1. tetragonal ZrTiCu2Ge4 (P4mm, no. 99): r2SCAN electric field gradient V_zz at Zr 1.32 ×10²¹ V/m², asymmetry parameter of the electric field gradient at Zr 0.00, Zr quadrupolar coupling magnitude 5.62 MHz, position of the highest-frequency peak in the zirconium NQR spectrum 1.69 MHz, electric field gradient V_zz at Ti -1.34 ×10²¹ V/m², asymmetry parameter of the electric field gradient at Ti 0.00
2. tetragonal Co2Ni4Ga2C (P4/mmm, no. 123): r2SCAN electric field gradient V_zz at Co 0.73 ×10²¹ V/m², asymmetry parameter of the electric field gradient at Co 0.85, Co quadrupolar coupling magnitude 7.43 MHz, position of the highest-frequency peak in the cobalt NQR spectrum 1.47 MHz, electric field gradient V_zz at Ga -0.54 ×10²¹ V/m², asymmetry parameter of the electric field gradient at Ga 0.53
3. orthorhombic MgNi6Sb (Pmm2, no. 25): r2SCAN electric field gradient V_zz at Mg -0.28 ×10²¹ V/m², asymmetry parameter of the electric field gradient at Mg 0.14, Mg quadrupolar coupling magnitude 1.37 MHz, position of the highest-frequency peak in the magnesium NQR spectrum 0.408 MHz, electric field gradient V_zz at Sb -2.23 ×10²¹ V/m², asymmetry parameter of the electric field gradient at Sb 0.94
4. monoclinic Na2CeMnCl8 (P2/m, no. 10): r²SCAN+U+rVV10 electric field gradient V_zz at Na 0.59 ×10²¹ V/m², asymmetry parameter of the electric field gradient at Na 0.43, Na quadrupolar coupling magnitude 1.48 MHz, position of the highest-frequency peak in the sodium NQR spectrum 0.761 MHz, electric field gradient V_zz at Mn -7.23 ×10²¹ V/m², asymmetry parameter of the electric field gradient at Mn 0.25
5. orthorhombic BaCa4Rh2 (Ima2, no. 46): r2SCAN electric field gradient V_zz at Ba 4.97 ×10²¹ V/m², asymmetry parameter of the electric field gradient at Ba 0.18, Ba quadrupolar coupling magnitude 28.4 MHz, position of the highest-frequency peak in the barium NQR spectrum 14.3 MHz
6. Cr5Rh6Ge (Immm): r2SCAN electric field gradient V_zz at Ge 2.46 ×10²¹ V/m², asymmetry parameter of the electric field gradient at Ge 0.08, Ge quadrupolar coupling magnitude 11.7 MHz, position of the highest-frequency peak in the germanium NQR spectrum 1.94 MHz
7. PbZrO3 (P21/c): r2SCAN electric field gradient V_zz at Pb -35.8 ×10²¹ V/m², asymmetry parameter of the electric field gradient at Pb 0.02, electric field gradient V_zz at Zr 5.43 ×10²¹ V/m², asymmetry parameter of the electric field gradient at Zr 0.99, Zr quadrupolar coupling magnitude 23.1 MHz, position of the highest-frequency peak in the zirconium NQR spectrum 6.12 MHz
8. trigonal CsTlNpF6 (P312, no. 149): r²SCAN+U electric field gradient V_zz at F 2.78 ×10²¹ V/m², asymmetry parameter of the electric field gradient at F 0.47
9. orthorhombic Hf2RuIr (Cmcm, no. 63): r2SCAN electric field gradient V_zz at Ru 4.39 ×10²¹ V/m², asymmetry parameter of the electric field gradient at Ru 0.48, Ru quadrupolar coupling magnitude 48.8 MHz, position of the highest-frequency peak in the ruthenium NQR spectrum 14.1 MHz
10. monoclinic La4SnAs2S (P2/m, no. 10): r²SCAN+rVV10 electric field gradient V_zz at Sn 6.12 ×10²¹ V/m², asymmetry parameter of the electric field gradient at Sn 0.24, electric field gradient V_zz at S -1.19 ×10²¹ V/m², asymmetry parameter of the electric field gradient at S 0.01, S quadrupolar coupling magnitude 2.00 MHz, position of the highest-frequency peak in the sulfur NQR spectrum 1.00 MHz
11. trigonal V2Fe4Al3 (P-3m1, no. 164): r2SCAN electric field gradient V_zz at V 1.47 ×10²¹ V/m², asymmetry parameter of the electric field gradient at V 0.40, V quadrupolar coupling magnitude 1.85 MHz, position of the highest-frequency peak in the vanadium NQR spectrum 0.391 MHz
12. monoclinic NaTlTiO3 (C2/c, no. 15): r2SCAN electric field gradient V_zz at Na -0.68 ×10²¹ V/m², asymmetry parameter of the electric field gradient at Na 0.11, Na quadrupolar coupling magnitude 1.72 MHz, position of the highest-frequency peak in the sodium NQR spectrum 0.860 MHz, electric field gradient V_zz at Tl 12.3 ×10²¹ V/m², asymmetry parameter of the electric field gradient at Tl 0.68